DFT results

| Formula | Space group | Case | Method | Ionization potential [eV] |
|---|---|---|---|---|
| orthorhombic ordered Ga0.5Al0.5Sb | Pmn21 | (100)-oriented surface, 13.0 Å thick film | MS1 | 4.89 |
| trigonal Ga2AlAs3 | P31m | (10-10)-oriented surface, 12.0 Å thick film | DFT-LDA | 5.34 |
| monoclinic HgZn3SSe3 | Cm | (010)-oriented surface, 10.0 Å thick film | EV93 | 5.32 |
| hexagonal YH3O3 | - | (0001)-oriented surface, 8.7 Å thick film | SCAN | 5.64 |